Computed values

| Formula | Method | Remark | Result |
|---|---|---|---|
| monoclinic Pt5Se4(001)/cubic TiN(100) stack | r²SCAN+rVV10 | - | work of separation 1.33 J/m²; shortest distance across 2.52 Å; contact potential 2.46 eV |
| a-Al2O3 covered by Ni3Nb | r²SCAN | a learned potential made the glass | work function of the parted electrode 4.269 eV; unrelaxed work of separation 1.891 J/m² |
| PtSSe/PtSe2 bilayer | HSE06 with r²SCAN's spin-orbit shift | - | computed lower sheet's gap 1.741 eV; computed upper sheet's gap 2.111 eV |
| rhombohedral Ba3W2O9(01-12)/TiO2(101) [I41/amd] interface | r²SCAN+rVV10 with HSE06 band edges | - | valence offset (film less substrate) 0.37 eV; conduction offset (film less substrate) 1.70 eV |
| a-Ta0.9Sm0.1O2.4/1L WS2 interface | dielectric-dependent PBE0 | a learned potential made the glass; this method failed its lab check; 4f levels left out | computed insulator gap 5.673 eV |
| cubic Nb3Pt(110)/cubic ZnS(110) stack | r²SCAN+rVV10 | - | shortest distance across 2.40 Å; interface dipole -0.77 eV |
| P63/mcm Hf5Ge3(10-10) on I41/amd HfSiO4(101) | r²SCAN+rVV10 with HSE06 band edges | this method failed a lab check: a barrier's change between two metals on one substrate | electron barrier 1.95 eV; hole barrier 5.34 eV |
| MAX-phase Zr2InN(0001)/orthorhombic Bi2SiO5(100) stack | r²SCAN+rVV10 | - | shortest distance across 2.05 Å; interface dipole -1.11 eV |
| interface of Ge with AlGaAs (Al content 50%), (110) orientation, at the in-plane lattice constant of GaAs | HSE06 with spin–orbit coupling | - | hole barrier from the first layer into the second 0.916 eV; computed first layer's gap 0.711 eV; computed second layer's gap 1.943 eV |
| trigonal Si3N4(10-10)/M'-GdTaO4(001) interface | r²SCAN+rVV10 with HSE06 band edges | 4f levels left out | valence offset (film less substrate) 1.72 eV; conduction offset (film less substrate) 2.27 eV |
| cubic NiAl(110)/rhombohedral LaSb5O12(10-14) stack | r²SCAN+rVV10 | - | shortest distance across 1.77 Å |
| Nb(110)/C49-structured TiSi2(010) | r²SCAN+rVV10 | - | spacing 1.93 Å |
| interface of SrZr0.75Ti0.25O3 with Ca0.5Pb0.5SnO3, (001) orientation, at the in-plane lattice constant of SrZr0.75Ti0.25O3 | a dielectric-dependent hybrid with spin–orbit coupling | - | hole barrier from the first layer into the second -0.948 eV; computed first layer's gap 4.709 eV; computed second layer's gap 3.249 eV |
| δ-NbN(100)/TiSi2(010) [Cmcm] stack | r²SCAN+rVV10 | - | work of separation 2.83 J/m²; shortest distance across 1.84 Å; contact potential -0.95 eV |
| tetragonal NbPd3(101) contact on post-perovskite CaPtO3(010) | r²SCAN+rVV10 with HSE06 band edges | this method failed a lab check: a barrier's change between two metals on one substrate | electron barrier 0.58 eV; hole barrier 2.53 eV |
| orthorhombic TlAgTe(100)/orthorhombic PdF4(010) interface | r²SCAN+rVV10 with HSE06 band edges | - | valence offset (film less substrate) 2.25 eV; conduction offset (film less substrate) 0.18 eV |